## diamond cubic Si (Fd-3m), F on Si's site, neutral, 1 unpaired electron, F relaxed off the site, like an interstitial beside a vacancy
r2SCAN results
remark: rough, as its spin state depends on the k-points
minimum fluorine–silicon separation within the combined coordination environment of F and its starting site: 1.64 angstrom
distance r(F–Si) for the 2nd to 3rd nearest of the Si atoms adjacent to F or to its site before relaxation: 2.83 angstrom
distance r(F–Si) to the 4th nearest Si (counting atoms neighbouring F or its site before relaxation): 2.84 angstrom
fluorine–silicon separation for the 5th to 6th nearest Si atoms in the combined coordination environment of F and its original site: 3.11 angstrom

## Ge-doped t-Hf0.5Zr0.5O2 (P42/nmc, 6.25% Ge on cation sites), clamped to the polar phase's (111) plane at +2% biaxial strain, in its own lowest orientation, one quasi-random Hf15Zr15Ge2O64 cell
PBEsol results
remark: the same calculation in r2SCAN+rVV10 missed its lab check; the tetragonal cell is distorted, and is tetragonal only on average
mean static dielectric constant at fixed strain: 32.6
static εzz at fixed strain, z along the film normal and the fourfold axis at about 55° to z: 28.9
minimum principal value of the static relative permittivity tensor at fixed strain: 20.8
intermediate principal value of the clamped static dielectric tensor: 33.1
highest principal static relative permittivity at constant strain: 44.0

## wurtzite GaN (P63mc), (Sn_Ga + O_N) complex, charge 0, atom: O with 3 Ga at 1.89 to 1.91 Å, part of the defect
r2SCAN results
ground-state Bader charge of O: -1.33 e

## hydroxylated m-ZrO2(-111) slab with 4.5 bridge-bonded OH per nm² of surface, surface Zr atom (bonded to 6 O, and to O of the adsorbate; 1.6 Å below the adsorbate-free surface's top heavy atom; one of 2 alike) beside intact adsorbed hexafluoroacetylacetone (enol), coverage 0.75 per nm²
r2SCAN+rVV10 results
remark: at best metastable, as a reacted form is lower; a bond of the surface opens
distance from Zr to its nearest bonded O neighbour: 2.01 angstrom
longest Zr–O bond length: 2.31 angstrom
r(Zr_surf–O_ads): 2.64 angstrom

## amorphous In-Ga-Zn-O (In:Ga:Zn = 2:1:1), O atom (bonded to 1 In and 2 Ga; 3.57 Å from the defect) at an O vacancy holding one H (charge +1; as H on metal; the missing O was bonded to 1 In, 1 Ga and 2 Zn; nearest metals In at 1.9 Å, Zn at 2.0 Å, Zn at 2.1 Å, Ga at 2.2 Å and Ga at 3.6 Å)
r2SCAN results
remark: such values missed their lab check; a learned potential made the glass
¹⁷O QCC (C_Q): 3.97 MHz
η (EFG): 0.72

## the gas-phase reaction Hf(vinyl)Cl3 → HfCl3 + vinyl
a collision-limit estimate on r2SCAN-D4//PBE0-D3(BJ) results
remark: not checked against measurements
log₁₀ of the upper-bound high-pressure-limit rate coefficient in s⁻¹ at 200 °C: -18.6
log₁₀ of the upper-bound high-pressure-limit rate coefficient in s⁻¹ at 300 °C: -12.2
log₁₀ of the upper-bound high-pressure-limit rate coefficient in s⁻¹ at 400 °C: -7.7

## VSi2 (P6222), 0.2 at.% excess V
r2SCAN + transition-state theory with r2SCAN vibrations results
remark: this method missed its lab check on diffusion in compounds; leaves out a mechanism that could be faster; a lower path may exist
diffusion activation energy Q in the c direction at 300 °C for net transport of entire formula units (not tracer diffusion): 5.56 eV
log10 of the mass-transport (not tracer) diffusion coefficient of whole formula units in cm²/s at 100 °C along the c axis: -75.3
log10 of the mass-transport (not tracer) diffusion coefficient of whole formula units in cm²/s at 300 °C along the c axis: -49.1
log10 of the mass-transport (not tracer) diffusion coefficient of whole formula units in cm²/s at 400 °C along the c axis: -41.8
pre-exponential factor of the net-transport (non-tracer) diffusion coefficient of whole formula units along the c axis: 0.7 cm²/s
diffusional activation volume, net transport of stoichiometric formula units rather than tracer, c direction: 0.61 atomic volumes

## Ti(C2H4)I3(ads) → TiI3(ads) + C2H4(ads) on γ-TiAl(110) with Al termination
RPBE//rev-vdW-DF2 results
remark: may include the slab's own magnetism; the top lies below the separated reactants or products
Ea from the adsorbed reactant: 0.37 eV

## Cl/θ-CuAl2(100) (Al termination, 1 adatom/cell), cut with its top layer 1.09 Å above the next (Al) layer, 115 Å² surface cell
r2SCAN results
remark: not checked against measurements; the bare face reconstructs in this cell; includes a change of the whole surface's reconstruction
share of surface-reflected electrons that conserve k∥: 0.69
interband share of electron reflection: 0.26

## amorphous Al2O3 with one added K atom, charge +1, Fermi level at mid-gap, mean over cells' lowest sites
r2SCAN results
remark: not checked against measurements; a learned potential made the glass; the glass settled further in some cells
E_sol (ref. bulk K): -1.21 eV
solution energy relative to an isolated K atom: -2.06 eV

## bare GaAs(110), surface Ga atom (bonded to 3 As, and to C of the adsorbate; 0.1 Å below the adsorbate-free surface's top heavy atom) beside reacted GaMe3 (split into C2H6Ga (on As) and CH3 (on Ga)), coverage 0.74 per nm²
PBEsol ΔSCF on r2SCAN+rVV10 geometries results
remark: its lab check passed, but had no case like this; its calibration, in a metal, may not carry over; other products may be lower
Ga 2p3/2 XPS peak position on a binding-energy scale zeroed at the adsorbate-free surface's vacuum level and calibrated with one measured line: 1121.30 eV

## Ca:Hf0.5Zr0.5O2 in the antipolar Pbca phase, 3.12 cation% Ca, with compensating V_O on 1.56% of O sites, clamped to the polar phase's (111) plane at -2% biaxial strain, in its own lowest orientation, one quasi-random Zr16Hf15CaO63 cell
PBEsol results
remark: not checked against measurements
relative energy (polar Pca2_1 film = 0): -18.4 meV per formula unit

## t-HfO2 (100) slab in vacuum (P42/nmc, 7 cation layers), indexed on a 3.6 × 3.6 × 5.2 Å cell, bare
r2SCAN+rVV10 results
remark: not checked against measurements
vertical distance from cation layer 1 to cation layer 2, counted from the surface and averaged over the upper and lower faces: 1.255 angstrom
vertical distance from cation layer 2 to cation layer 3, counted from the surface and averaged over the upper and lower faces: 2.218 angstrom
vertical distance from cation layer 3 to cation layer 4, counted from the surface and averaged over the upper and lower faces: 1.675 angstrom

## gaseous Sc(SH)2, name: bis(sulfanyl)scandium
CCSD(T)//ωB97X-D3(BJ) results
remark: not checked against measurements
VIE: 7.11 eV
AIE: 6.71 eV
EA (vertical): 1.53 eV
EA (adiabatic): 1.59 eV
first VDE of the corresponding monoanion: 1.60 eV

## α-cristobalite-type SiO2(101) with 4.9 CH3/nm² attached to surface silicon atoms, surface O atom (bonded to 2 Si, and to Al of the adsorbate; 1.5 Å below the adsorbate-free surface's top heavy atom) beside intact adsorbed AlMe2Cl, coverage 0.61 per nm²
r2SCAN on r2SCAN+rVV10 geometries results
Bader charge on O in the ground state: -1.67 e
Bader charge of O with the core hole (hole charge included): -0.96 e

## SiHI3(a) → SiHI2(a) + I(a) on the Cu(111) facet
harmonic transition-state theory on RPBE//rev-vdW-DF2 results
remark: it probably has a faster way to split; a reactant or product has no intact minimum
log10 of the reactive sticking coefficient at 300 °C: -10.7

## H-terminated Si0.5Ge0.5(001)-(2×1), pseudomorphically strained to Si (−2.0%), reaction Ge2H6(g) + H* → GeH3* + GeH4(g) (exchange with a surface group; the molecule's Ge atom gives one of its own H atoms to the leaving group, and takes the surface's) at a surface Si atom, 2.36 nm² cell
rev-vdW-DF2//r2SCAN+rVV10 results
remark: not checked against measurements; a lower path may exist; one random arrangement of the alloy
activation energy from the adsorbed state: 1.66 eV
TS energy vs. separated reactants: 1.31 eV
reverse activation energy from the adsorbed products: 1.62 eV
energetic span δE, max(Ej − Ei) with state j after state i, desorption included: 1.66 eV

## the reaction Rh(EtCp)(CO)2(g) → Rh(s) + cyclo[C(CHCH3)CHCHCHCH](g) + 2 CO(g) + 1/2 H2(g)
RPBE//rev-vdW-DF2 results
remark: this method missed its lab check, putting depositions too far uphill
ZPE-uncorrected reaction energy (electronic energies only): 2.40 eV
free energy change of the reaction at 200 °C, 1 bar of each gas: 0.40 eV
free energy change of the reaction at 300 °C, 1 bar of each gas: 0.04 eV
free energy change of the reaction at 400 °C, 1 bar of each gas: -0.32 eV

## Tl-doped Σ9 (221)[1-10] symmetric tilt grain boundary of fcc Au, one solute atom per 0.77 nm²
PBEsol results
remark: only its sign in r2SCAN was checked against measurements
Rice-Wang change in work of separation per solute atom, solute at its most stable site on either fracture surface (negative if embrittling): -0.86 eV

## gas-phase reaction Sn(SH)4 → Sn(SH)3 + SH
CCSD(T)//PBE0-D3(BJ) results
remark: not checked against measurements
bond dissociation enthalpy at 298 K: 281.5 kJ mol⁻¹

## Ta at the coincidence interface of Ru(0001) with Si-terminated 3C-SiC(111), one solute atom per 0.76 nm², matched at 4:3 surface cells, rotated by 30°, SiC strained by 1.4% and 1.4%
r2SCAN results
remark: not checked against measurements; an idealized interface, with no sites tried inside the SiC; a lower, rearranged form on a fracture surface isn't counted; includes a transfer of charge that parted faces wouldn't have
E_seg^FS, solute from a bulk substitutional site in Ru to the SiC fracture surface (negative = binding): 2.14 eV

## gas-phase dissociative electron attachment e⁻ + WF5(OSiMe3) → WF4(OSiMe3)⁻ + F
B2GP-PLYP-D3(BJ)//ωB97X-D3(BJ) results
remark: not checked against measurements; a ground state's spin is unsure
thermochemical onset at 0 K: 3.39 eV

## surface reaction CH3CH2OH(ads) + Br(ads) → CH3CH2O(ads) + HBr(ads) on W(110)
harmonic transition-state theory on rev-vdW-DF2 results
remark: this method missed its lab check on barriers
common logarithm of the rate constant of the forward reaction in s⁻¹ per site, at 200 °C and unit coverages: 0.7
common logarithm of the rate constant of the forward reaction in s⁻¹ per site, at 300 °C and unit coverages: 2.9
common logarithm of the rate constant of the forward reaction in s⁻¹ per site, at 400 °C and unit coverages: 4.4
base-10 logarithm of the per-site reverse rate constant in s⁻¹ at 300 °C and unit coverages: 10.1

## wz-AlN:Mg,Sn with 4.17% Mg and 4.17% Sn as percentages of all cation sites, stress-free, one quasi-random Al44Mg2Sn2N48 cell
r2SCAN+rVV10 results
average volume per cation: 21.25 Å^3
axial ratio: 1.601
⟨u⟩: 0.3818

## amorphous InGaZnO4, O atom (neighbours Zn at 1.98 Å (which has 4 O), In at 2.11 Å (6 O), In at 2.14 Å (3 O), Zn at 2.22 Å (4 O); 3.5 Å from the defect) at an O vacancy holding one H (charge 0; as H on metal; the missing O was bonded to 1 In and 3 Zn; nearest metals In at 1.6 Å, Zn at 2.2 Å, Zn at 2.3 Å, Zn at 3.0 Å and In at 3.2 Å)
r2SCAN results
remark: a learned potential made the glass; it may ionize in a larger cell; this form is never the stable one in HSE06
s contribution to the local spin moment in the PAW sphere: 0.007 electrons
spin-up minus spin-down p occupancy of the atom's PAW sphere: 0.037 electrons

## reaction RuOCl(g) → RuO(g) + Cl(g)
CCSD(T)//ωB97X-D3(BJ) results
remark: not checked against measurements; some of this molecule's thresholds have a large triples correction; a ground state's spin is unsure
BDE(0 K): 3.61 eV

## bare β-phase Si3N4 (0001) surface, reaction Hf(NEtMe)4 → Hf(NEtMe)3* + NEtMe* (dissociative adsorption), 1.50 nm² cell
rev-vdW-DF2//r2SCAN+rVV10 results
remark: not checked against measurements
adsorption energy prior to reaction, negative for binding: -5.48 eV
E(product, best site found) − E(separated reactants): -5.84 eV

## a single W adatom on Ru(0001) with a quarter monolayer of Cl
r2SCAN+rVV10 results
remark: not checked against measurements; the adatom is metastable, as it's lower once it enters or rearranges the surface; it has partly or wholly broken a bond of the surface; the slab's magnetism may be an artefact; the added element's arrangement is assumed
lowest hopping diffusion barrier: 1.103 eV

## intrinsic stacking fault on (111) in a random diamond-cubic Si0.167Ge0.833 alloy, without segregation
HSE06 on r2SCAN geometries results
remark: the same calculation in r2SCAN missed its lab check
planar fault energy: 63.7 mJ/m²

## amorphous In-Ga-Zn-O (In:Ga:Zn = 3:2:1), Zn atom (bonded to 4 O; 3.34 Å from the defect) at an O vacancy (charge 0; the missing O was bonded to 3 In and 1 Ga; nearest metals In at 1.4 Å, Ga at 2.1 Å, In at 2.3 Å, In at 2.6 Å and Zn at 3.3 Å)
HSE06 on r2SCAN geometries results
remark: such values missed their lab check; a learned potential made the glass; it may ionize in a larger cell
nuclear quadrupole coupling constant C_Q of ⁶⁷Zn: 24.4 MHz

## a single Zn adatom on bare α-Al2O3(0001), unreacted with the surface
PBEsol results
remark: the same calculation in r2SCAN+rVV10 missed its lab check
E_bind vs. free atom (> 0 if bound): 0.29 eV

## missing O atom near the interface of a SiO2 film on Si(001), 5.4 Å into the amorphous SiO2 from interface 2, at a site bonded to 2 Si
HISS results
remark: one site in one model; shallow levels aren't counted
stable charge state throughout the Si band gap: 0.00 e